Calculated properties

With DFT (PBE), we obtain for BaPbTi2O6 (Imm2) (remark: doubtful: the cell and its end members may not have kept one structure) an energy of mixing from BaTiO3 and PbTiO3 in the Amm2 structure of 0.482 meV/atom.